transition-state theory on optB88-vdW//r2SCAN+rVV10 (no better than guessing on published processes) predicts that the initial uptake of RuO4 with no inhibitor on bare Mo(110) versus amorphous SiO2 with 4.1 OH per nm² (precursor at 10 Pa) (remark: r2SCAN+rVV10 missed its lab check on sticking probabilities; first steps on ideal surfaces, not a film's selectivity; one patch of a glass that a learned potential made; the limits are for a further step that takes 1 s or no time; the slab has a lower form; this approach missed its lab check on selectivity; uptake on Mo(110) may be too high) has a lower limit of the common logarithm of the Mo(110)-to-SiO$_2$ uptake-rate ratio at 150 °C of 10.1, a lower limit of the common logarithm of the Mo(110)-to-SiO$_2$ uptake-rate ratio at 250 °C of 9.0, a lower limit of the common logarithm of the Mo(110)-to-SiO$_2$ uptake-rate ratio at 350 °C of 8.2, an upper limit of the common logarithm of the uptake rate on Mo(110) divided by that on SiO$_2$, 150 °C of 22.2, an upper limit of the common logarithm of the uptake rate on Mo(110) divided by that on SiO$_2$, 250 °C of 21.1 and an upper limit of the common logarithm of the uptake rate on Mo(110) divided by that on SiO$_2$, 350 °C of 20.3.